{"formula": "Co2PtCu4Al3", "sg": "P3m1", "case": "neutral Cu-on-Co antisite (11-fold site), 30-atom cell, from the pure elements", "xc": "r2SCAN", "formation enthalpy [eV]": -0.52}
{"formula": "Mg3Pd4Al", "sg": "I4/mmm", "case": "neutral Mg vacancy (14-fold site), 32-atom cell, from the pure elements", "xc": "MACE-MPA-0 (machine-learned potential)", "formation enthalpy [eV]": 2.06}
{"formula": "orthorhombic BaSn2F5I", "sg": "Pmma, no. 51", "case": "neutral Ba vacancy (V_Ba), 36-atom supercell, referenced to the pure elements", "xc": "AM05", "remark": "doubtful: it includes the strain energy of another functional's geometry", "formation enthalpy [eV]": 9.57}
{"formula": "trigonal Y3IrAl3SnGe", "sg": "P3, no. 143", "case": "neutral interstitial C atom (C_i), 27-atom supercell, referenced to the pure elements", "xc": "r2SCAN", "formation enthalpy [eV]": 1.43}